First-principles data

monoclinic SrPbCdO<sub>2</sub>ICl in Cm, #8
functional: HSE06
calculated minimum direct band gap: 3.993 eV

trigonal Ge<sub>2</sub>MgS<sub>2</sub>Te in P3m1, #156
functional: HSE06
calculated minimum direct band gap: 1.183 eV

orthorhombic TiIn in Pmma, #51
functional: vdW-DF-C09
remark: doubtful: the average over energy may be far from the value at the Fermi level itself, and can even change the other way
D(E) averaged from about 0.2 eV below to about 0.2 eV above E<sub>F</sub>: 1.104 states/eV per atom

La2CoRhSi6 in Amm2
functional: TASK
calculated E<sub>gap</sub>: 0.00 eV

monoclinic Ba<sub>3</sub>Ca<sub>2</sub>As<sub>4</sub> in C2/m, #12
functional: PET-MAD-S 1.6 (machine-learned potential)
lowest zone-center optical phonon frequency (negative if imaginary): 53.66 cm⁻¹

tetragonal SrYSn<sub>4</sub> in I-4m2, #119
functional: HSE06
D(E) averaged from about 0.2 eV below to about 0.2 eV above E<sub>F</sub>: 0.362 states/eV per atom

tetragonal AgCu<sub>2</sub>InSe<sub>4</sub> in I-42m, #121
functional: PBEsol
bulk modulus B: 67 GPa

trigonal CaMg<sub>2</sub>P<sub>2</sub> in P-3m1, #164, -1.2% uniaxial deformation along [0001]
functional: B3PW91
calculated E<sub>gap</sub>: 2.46 eV

Sr2RuH6 in Fm-3m, +2% biaxial strain in the (001) plane
functional: r²SCAN+D3(BJ)-ATM
calculated minimum direct band gap: 2.584 eV

orthorhombic InAl<sub>2</sub>NP<sub>2</sub> in Imm2, #44
functional: PET-OMat-S (machine-learned potential)
G<sub>H</sub>: 49.20 GPa
isotropic Young's modulus in the Voigt–Reuss–Hill (VRH) scheme: 125.1 GPa
ν<sub>H</sub>: 0.272
empirically estimated Vickers hardness: 7.429 GPa
longitudinal wave speed c<sub>L</sub> in a polycrystal: 6.575 km s⁻¹
shear sound speed (polycrystalline): 3.683 km s⁻¹

Ca2Y2AgAuTe6 in Amm2, +1% biaxial strain in the (001) plane
functional: r2SCAN
unit-cell edge length a: 11.54 Å
b-axis length: 4.346 Å
length of lattice vector c: 14.37 Å
theoretical density: 6.121 g/cm3
mean NN distance: 2.910 Å
shortest bond length from Te to its first coordination sphere: 2.741 Å

tetragonal CrWPt<sub>10</sub> in I4/mmm, #139
functional: HSE06
remark: doubtful
average volume per atom: 15.0 Å3/atom